According to PBEsol (partly with r²SCAN force constants) + T-matrix and Boltzmann transport, F(i) in corundum-type Ga2O3 (charge state -1, free-carrier scattering neglected, defect concentration 1 × 10²⁰ cm⁻³, directionally averaged) (remark: the same calculation in r2SCAN missed its lab check on dopants that give free carriers; the defect's scattering is probably a little low) has a κ_lat at 300 K with defect-induced IFC changes alone (defect mass set to zero) of 14.4 W/m·K.

According to PBEsol (partly with r²SCAN force constants) + T-matrix and Boltzmann transport, Mg(C) in cubic diamond (C) (neutral charge state, spin moment 2 μB, defect density 1×10²⁰ cm⁻³) (remark: the same calculation in r2SCAN missed its lab check; leaves out scattering by the defect's spin or reorientation; rough, as its spin state depends on the k-points; sensitive to a small gap between the defect's levels) has a κph at 300 K for a 20 nm phonon-boundary scattering length of 56.3 W/m·K, a κph at 300 K for a 100 nm phonon-boundary scattering length of 125 W/m·K and a κph at 300 K for a 1000 nm phonon-boundary scattering length of 188 W/m·K.

At the PBEsol (partly with r²SCAN force constants) + T-matrix and Boltzmann transport level, Cr on C's site in 3C-SiC (F-43m) (charge +2, 2 unpaired electrons, Cr relaxed off the site, like an interstitial beside a vacancy, no free-carrier scattering) (remark: the same calculation in r2SCAN missed its lab check on dopants that give free carriers; the defect's scattering is probably a little low; leaves out scattering by the defect's spin or reorientation; may not be converged in the phonon mesh; rough, as it's largely extrapolated to long waves; from a small supercell, whose images affect the defect strongly; the force constants are rough; sensitive to a small gap between the defect's levels) shows a κL at 300 K with 1 × 10²¹ defects/cm³ of 40.5 W/m·K.